Simulation summary

| compound | symmetry | case | method | remark | result | measured |
|---|---|---|---|---|---|---|
| zirconium titanium magnesium selenide (Zr3Ti3MgSe2) | P-62m | - | rev-vdW-DF2 | - | cell volume per atom 18.3 Å³/atom | - |
| Zr2SiGeO8 | I-4m2 | - | SevenNet-0 (machine-learned potential) | - | cell volume per atom 11.8 Å³/atom | - |
| tin oxide (SnO2) | Ibam | at 6 GPa | DD-RSH-CAM | - | theoretical bandgap energy 3.63 eV | SnO2 (P42/mnm) at ambient pressure: band gap 3.5 eV (approximate) |
| BeMg2CdTe4 | P-42m | - | GGA-PBEsol | - | B0 42 GPa | - |
| Zn3Mg2S3Se2 | R3m | - | r²SCAN | doubtful | c-axis component of the lattice thermal conductivity tensor at 300 K 6.443 W/m·K | - |
| AlSbO4 | P2/c | - | r2SCAN+D3(BJ)-ATM | - | theoretical minimum direct band gap 3.091 eV | - |
| Ba6HfO8 | Fm-3m | at 1 GPa | PET-MAD-S 1.6 (machine-learned potential) | - | cell volume per atom 20.4 Å³/atom | - |
| δ-WC | - | +2.4% uniaxial strain along [0001] | rev-vdW-DF2 | - | mean density of states in a window of roughly ±0.2 eV centred on EF 0.127 states/eV per atom; total energy per atom referenced to zero strain 16.25 meV per atom; σ (uniaxial, tension positive) 20.66 GPa | - |
| MgCd2CuO4 | R3m | - | HSE | - | maximum local spin moment 0.746 μ_B | - |
| Cu3AsTe2Se2 | C2 | +2% uniaxial strain along [001] | SevenNet-l3i5 (machine-learned potential) | - | cell volume per atom 24.6 Å³/atom | - |
| Ca2La4PdPt5 intermetallic | I4/mmm | - | r2SCAN+SOC | doubtful: it includes the strain energy of another functional's geometry | ΔHf -1.00 eV per atom | - |
| Ga3Mg6Si2Ge | C2 | -2.4% biaxial strain in the (001) plane, other dimensions held | PBEsol+D3(BJ) | - | mean density of states in a window of roughly ±0.4 eV centred on EF 0.215 states/eV per atom | - |